First-principles data

Formula, System, Theory, Remark, Result
beta-Si₃N₄, "vacancy-boron pair (v_N–B_Si), charge +2, on the N site with 3 Si at 1.73 Å, atom: N with 1 B at 1.47 Å and 2 Si at 1.76 Å, 1.5 Å from the defect", r2SCAN, -, ground-state Bader charge of N -2.27 e; defect-induced change in the Bader charge on nitrogen 0.04 e
OH-terminated amorphous HfO₂ (6.7 OH nm⁻²), "N atom (in C8H25N4Sn; bonded to 2 C and Sn, and to Hf of the surface) of reacted Sn(NMe2)4 (turned into C8H25N4Sn (with H from the slab, on Hf and O)), coverage 0.84 per nm²", r²SCAN on r²SCAN+rVV10 geometries, "one small patch, and a learned potential made the glass; other products may be lower", "Bader charge on N in the ground state -1.24 e; atoms-in-molecules (AIM) charge on N with the core vacancy present and its charge counted -1.18 e; number of electrons gained by the adsorbate on core-hole formation from Bader analysis, which overestimates the charge transfer 0.19"
OH-terminated amorphous Al₂O₃ (7.2 OH nm⁻²), "N atom (bonded to 2 C and Si, and to Al of the surface) of intact adsorbed SiMe2(NMe2)2, coverage 0.90 per nm²", r²SCAN on r²SCAN+rVV10 geometries, "one small patch, and a learned potential made the glass; the surface is metastable, as it has a lower form", "Bader charge on N in the ground state -1.53 e; atoms-in-molecules (AIM) charge on N with the core vacancy present and its charge counted -1.33 e; number of electrons gained by the adsorbate on core-hole formation from Bader analysis, which overestimates the charge transfer 0.12"
gaseous bis(1-dimethylamino-2-propoxo)nickel (Ni(dmap)2), "N atom (bonded to 3 C and Ni; one of 2 alike), isolated molecule", r²SCAN on r²SCAN+rVV10 geometries, -, Bader charge on N in the ground state -1.05 e; atoms-in-molecules (AIM) charge on N with the core vacancy present and its charge counted -1.11 e